{"formula": "monoclinic Ga4O5", "sg": "Cm, no. 8", "xc": "r²SCAN", "D_calc [g/cm³]": 5.82, "decomposition energy (negative if stable) [meV per atom]": 52, "cohesive energy Ec [eV atom⁻¹]": 4.73, "total DOS at the Fermi energy [per eV per atom]": 0.03}
{"formula": "tetragonal MnTi2O6", "sg": "I41md, no. 109", "xc": "r2SCAN+U", "D_calc [g/cm³]": 4.52, "decomposition energy (negative if stable) [meV per atom]": 18}
{"formula": "monoclinic RbLi(NO3)2", "sg": "Pc, no. 7", "xc": "r²SCAN", "D_calc [g/cm³]": 2.52, "decomposition energy (negative if stable) [meV per atom]": 22, "cohesive energy Ec [eV atom⁻¹]": 3.91}
{"formula": "orthorhombic NiSbAs", "sg": "Pbca, no. 61", "xc": "r²SCAN", "D_calc [g/cm³]": 7.69, "decomposition energy (negative if stable) [meV per atom]": 10, "cohesive energy Ec [eV atom⁻¹]": 3.58, "total DOS at the Fermi energy [per eV per atom]": 0.21}
{"formula": "orthorhombic Y3B2", "sg": "Cmmm, no. 65", "xc": "r²SCAN", "D_calc [g/cm³]": 4.49, "decomposition energy (negative if stable) [meV per atom]": 81, "cohesive energy Ec [eV atom⁻¹]": 5.24, "total DOS at the Fermi energy [per eV per atom]": 0.82}
{"formula": "Ta2CoB2", "sg": "Immm", "xc": "r²SCAN", "D_calc [g/cm³]": 13.43, "decomposition energy (negative if stable) [meV per atom]": 29, "cohesive energy Ec [eV atom⁻¹]": 7.30, "total DOS at the Fermi energy [per eV per atom]": 0.39}
{"formula": "monoclinic Ti3As4", "sg": "C2/m, no. 12", "xc": "r2SCAN+rVV10", "D_calc [g/cm³]": 6.04, "cohesive energy Ec [eV atom⁻¹]": 4.67, "total DOS at the Fermi energy [per eV per atom]": 0.475}
{"formula": "trigonal ErH2Cl", "sg": "P-3m1, no. 164", "case": "ISPIN = 1", "xc": "r2SCAN+rVV10", "D_calc [g/cm³]": 6.15}